crystal & space group & case & method & result \\
\hline
Cs2KGaF6 & Fm-3m & on the lattice of Rb2KGaF6 & HSE06 & calculated E$_g$^dir 8.890 eV \\
Cu$_2$HgSiSe$_4$ & I$\bar{4}$2m & - & GW (G0W0 from r²SCAN) & calculated band-gap energy 0.43 eV \\